Simulation summary

Mo4SSe7 (space group Pm), +2.4% uniaxial strain along [100], other dimensions held by PET-MAD-S 1.6+D3(BJ) (machine-learned potential) -> energy relative to the unstrained cell 5.966 meV/atom, uniaxial stress, positive in tension 3.835 GPa
α-lithium aluminum oxide, +2.4% [1-100] uniaxial strain, lateral dimensions fixed by rigid-ion Morse (force field) -> energy relative to the unstrained cell 5.753 meV/atom, uniaxial stress, positive in tension 9.405 GPa
SnGe3 (space group #156), +1% [0001] uniaxial strain, lateral dimensions fixed by GFN1-xTB (tight binding) -> energy relative to the unstrained cell 0.889 meV/atom, uniaxial stress, positive in tension 1.066 GPa
Al3InPAs3 (space group #6), uniaxial strain ∥ [001]: -2.4% by PET-OMat-S (machine-learned potential) -> energy relative to the unstrained cell 4.094 meV/atom, uniaxial stress, positive in tension -2.263 GPa
Ga2InScO6 (space group #164), biaxially strained by -3% in the (10-10) plane by DFT (PBEsol) -> energy relative to the unstrained cell 18.77 meV/atom, mean in-plane stress, positive in tension -8.784 GPa
GaBaLiP2 (space group #119), uniaxial strain ∥ [001]: -2% by DFT (PBEsol) -> energy relative to the unstrained cell 2.164 meV/atom, uniaxial stress, positive in tension -1.612 GPa
NbPb2LaO6 (space group #38), biaxially strained by +0.75% in the (001) plane by DFT (PBE) -> energy relative to the unstrained cell 0.648 meV/atom, mean in-plane stress, positive in tension 0.830 GPa
TaSi7C8 (space group #160), uniaxial strain ∥ [0001]: +1.6% by PET-MAD-S 1.6 (machine-learned potential) -> energy relative to the unstrained cell 3.861 meV/atom, uniaxial stress, positive in tension 7.221 GPa